Simulation summary

- 4H-SiC (P63mc), Si on C's site next to Ti on Si's site, 4H polytype, charge +3, Cs symmetry, local vibrational mode: the 5th highest of 6, mostly of atoms other than the defect's Si, in a phonon gap: r²SCAN (remark: its lab check passed, but had no case like this; the ground state's spin is unsure) wave number within the harmonic approximation 649 cm^-1
- otherwise H-terminated Si(001)-2×1, gain peak (mostly the Ge-H stretch of GeH bonded to three Si) in the infrared difference spectrum (after less before, reacting groups only, field normal to the surface, 20 cm-1 line width) of the step H2O(g) → OH* + H* (at the two atoms of one dimer (bare Si and bare Ge)), 2.4 nm² surface cell: r2SCAN+rVV10 (remark: the product may have lower forms) wave number (harmonic) 2079 cm^-1
- hydroxylated α-Al₂O₃(0001) with a bridging OH density of 15.3 nm⁻², band of the O-H stretch of weakly hydrogen-bonded OH bonded to two Al (one mode per cell) at the reacting site after the step O-H* + MoOCl4 → O-MoOCl3* + HCl, 1.4 nm² surface cell: rev-vdW-DF2 (remark: such values missed their lab check in r2SCAN+rVV10; the product may have lower forms) wave number (harmonic) 3558 cm^-1
- cadmium(II) telluride, P-for-Te substitution next to an As-for-Te substitution, charge +2, C1 symmetry, further mode above the host's phonon bands: the 3rd highest of 4 calculated, largest on a Cd with 3 Te as neighbours: r²SCAN (remark: the defect has a further local mode, which wasn't calculated) wave number within the harmonic approximation 170 cm^-1
- TiN(111) with a full layer of NH in place of the next N layer, band of the antisymmetric Ti-N stretch of NH bonded to three Ti (mixed with the Ti-N stretch of NH bonded to three Ti; 19 modes per cell), 0.9 nm² surface cell: rev-vdW-DF2 (remark: such values missed their lab check in r2SCAN+rVV10; an idealized termination; less sure, as it couples to atoms that were held) intensity-weighted mean harmonic frequency 419 cm^-1
- amorphous InGaZnO4 with 6.9 OH per nm², band of the symmetric W-O stretch of O bonded to Ga and W (mixed with the Ga-O stretch of O bonded to Ga and W; one mode per cell) at the reacting site after the step O-H* + O-WF5* → (O)2WF4* + HF (earlier: WF6 binds at O-H and loses F as HF), 1.2 nm² cell: rev-vdW-DF2 (remark: such values missed their lab check in r2SCAN+rVV10; one small patch, and a learned potential made the glass; the product may have lower forms) wave number (harmonic) 873 cm^-1
- bare m-HfO₂(1̄11), band of the antisymmetric N-C stretch of CH3 bonded to N (mixed with the rock of CH3 bonded to N; the higher in wavenumber of 2 such; one mode per cell) at the reacting site after the step SiMe2(NMe2)2 → SiMe2(NMe2)* + NMe2*, 1.3 nm² surface cell: r2SCAN+rVV10 (remark: such values missed their lab check in r2SCAN+rVV10; the product may have lower forms) wave number (harmonic) 1159 cm^-1
- BN (F-43m), O on N's site next to interstitial H, charge 0, C3v symmetry, local vibrational mode: the highest of 2, mainly a stretch of B-H: HSE06 at r2SCAN's lattice wave number within the harmonic approximation 3113 cm^-1
- pristine Ge(001)(2×1), band of the symmetric As-H stretch of AsH2 bonded to Ge (one mode per cell) at the reacting site after the step AsH3(g) → AsH2* + H* (at the two atoms of one dimer (bare Ge and bare Ge)), 2.6 nm² surface cell: rev-vdW-DF2 (remark: the product may have lower forms) wave number (harmonic) 2027 cm^-1
- clean (0001) surface of ruthenium, band of the skeletal bend at W bonded to five F and three Ru (mixed with the Ru-F stretch of F bonded to Ru and W; the higher in wavenumber of 2 such; one mode per cell) at the reacting site before the step WF5* → WF4* + F* (earlier: WF6 dissociates at its bond to F), 1.0 nm² surface cell: GGA-PBEsol (remark: such values missed their lab check in r2SCAN+rVV10) wave number (harmonic) 347 cm^-1
- Mo(110), with half a layer of O in threefold hollows (2×1), band of the symmetric Mo-S stretch of SH bonded to three Mo (one mode per cell) at the reacting site after the step H2S → SH* + H* (H2S dissociates at a bond to H), 1.1 nm² cell: r2SCAN+rVV10 (remark: such values missed their lab check in r2SCAN+rVV10; the product may have lower forms) wave number (harmonic) 303 cm^-1, harmonic frequency of the deuterated isotopologue (D replacing H) 299 cm^-1
- bare β-Si3N4(0001), band of the rock of CH3 bonded to Si (the 2nd highest in wavenumber of 3 such; 3 modes per cell) at the reacting site after the step SiMe3(NMe2) → SiMe3* + NMe2*, 1.5 nm² cell: GGA-PBEsol (remark: such values missed their lab check in r2SCAN+rVV10; the product may have lower forms) intensity-weighted mean harmonic frequency 781 cm^-1
- clean (111) surface of rhodium, band of the symmetric Mo-Cl stretch of Cl bonded to Mo and Rh (mixed with the Rh-Cl stretch of Cl bonded to Mo and Rh; one mode per cell) at the reacting site after the step MoCl5 → MoCl4* + Cl*, 1.0 nm² surface cell: GGA-PBEsol (remark: such values missed their lab check in r2SCAN+rVV10; the product may have lower forms) wave number (harmonic) 321 cm^-1
- gallium monoarsenide, H at an interstitial site next to a B-for-Ga substitution, charge -1, C3v symmetry, local vibrational mode: the 3rd highest of 4, 2-fold degenerate: PBEsol at r2SCAN's lattice harmonic frequency calculated in the 64-atom host supercell with one k-point 539 cm^-1
- OH-terminated α-cristobalite SiO₂(101) with 4.9 single Si-OH groups per nm², band of the Zr-O stretch of O bonded to Hf and Zr (mixed with the Zr-N stretch of N bonded to two C and Zr; Hf-O stretch of OH bonded to Hf and Zr; one mode per cell) at the reacting site after the step Hf-O-H* + Zr(NMe2)4 → Hf-O-Zr(NMe2)3* + HNMe2 (earlier: HfCl4 binds at O-H and loses Cl as HCl, then H2O replaces the grafted group's Cl with OH, releasing HCl (three times)), 1.6 nm² surface cell: r2SCAN+rVV10 (remark: such values missed their lab check in r2SCAN+rVV10; the product may have lower forms; less sure, as it couples to atoms that were held) wave number (harmonic) 545 cm^-1
- bare Pt(111), band of the symmetric Mo-Cl stretch of Cl bonded to Mo (one mode per cell) at the reacting site after the step MoO2Cl2 → MoOCl2* + O*, 1.1 nm² cell: GGA-PBEsol (remark: such values missed their lab check in r2SCAN+rVV10; the product may have lower forms) wave number (harmonic) 361 cm^-1
- cassiterite (tin(IV) oxide), H at an interstitial site next to a Ga-for-Sn substitution, charge 0, Cs symmetry, local vibrational mode: the 3rd highest of 4, a bend or wag of H across its bond to O: RPBE at r2SCAN's lattice wave number within the harmonic approximation 912 cm^-1
- gallium mononitride, Be at an interstitial site next to a Sc-for-Ga substitution, charge +2, Cs symmetry, local vibrational mode: the 7th highest of 7, in a phonon gap: r²SCAN (remark: its lab check passed, but had no case like this) wave number within the harmonic approximation 461 cm^-1
- indium monophosphide, missing P atom next to a Si-for-In substitution, charge 0, Cs symmetry, local vibrational mode: the 3rd highest of 6: HSE06 at r2SCAN's lattice (remark: may lie within the host's longitudinal optical band) harmonic frequency calculated in the 64-atom host supercell with one k-point 356 cm^-1
- bare Ir(111), band of the symmetric C-H stretch of CH3 bonded to Si (2 modes per cell) at the reacting site after the step SiMe3* → SiMe2* + Me* (earlier: SiMe3(NMe2) dissociates at its bond to NMe2), 1.0 nm² cell: r2SCAN+rVV10 (remark: such values missed their lab check in r2SCAN+rVV10; the product may have lower forms) intensity-weighted mean harmonic frequency 2978 cm^-1, Morse-corrected vibrational frequency 2843 cm^-1, harmonic frequency of the deuterated isotopologue (D replacing H) 2137 cm^-1
- clean hexagonal La₂O₃(0001), band of the torsion of CH3 bonded to N (mixed with the skeletal bend at N bonded to two C and two La; one mode per cell) at the reacting site after the step SiMe3(NMe2) → SiMe3* + NMe2*, 1.2 nm² surface cell: rev-vdW-DF2 (remark: such values missed their lab check in r2SCAN+rVV10; the product may have lower forms; less sure, as it couples to atoms that were held) wave number (harmonic) 292 cm^-1
- Si₀.₅Ge₀.₅(100), dimers OH-terminated on Si and H-terminated on Ge, alternating sides along the row, band of the bend of OH bonded to Si (mixed with the Si-O stretch of OH bonded to Si; 2 modes per cell) at the reacting site after the step O-H* + HfCl4 → O-HfCl3* + HCl, 1.2 nm² surface cell: r2SCAN+rVV10 (remark: one random arrangement of the alloy; the product may have lower forms) intensity-weighted mean harmonic frequency 796 cm^-1, harmonic frequency of the deuterated isotopologue (D replacing H) 626 cm^-1
- pristine AlN(101̄0), band of the antisymmetric N-C stretch of CH3 bonded to N (mixed with the rock of CH3 bonded to N; the 3rd highest in wavenumber of 3 such; 2 modes per cell) at the reacting site after the step Hf(NMe2)4 → Hf(NMe2)3* + NMe2*, 0.9 nm² surface cell: r2SCAN+rVV10 (remark: the product may have lower forms) intensity-weighted mean harmonic frequency 1052 cm^-1, harmonic frequency of the deuterated isotopologue (D replacing H) 820 cm^-1
- cubic scandium sesquioxide (Ia3̄, cubic), N-for-O substitution next to an Al-for-Sc substitution, charge +4, C1 symmetry, local vibrational mode: the 2nd highest of 6 found about its light atoms, an asymmetric O-N-O stretch: HSE06 at r2SCAN's lattice (remark: its lab check passed, but had no case like this) wave number within the harmonic approximation 1176 cm^-1
- MgO (Fm-3m), B on Mg's site next to Li on Mg's site, charge 0, Cs symmetry, local vibrational mode: the 3rd highest of 4, mostly of atoms other than the defect's B and Li: RPBE at r2SCAN's lattice (remark: its lab check passed, but had no case like this) wave number within the harmonic approximation 832 cm^-1
- gallium monophosphide, Si-for-Ga substitution, charge +1, Td symmetry, local vibrational mode: the only one, 3-fold degenerate: HSE06 at r2SCAN's lattice harmonic frequency calculated in the 64-atom host supercell with one k-point 471 cm^-1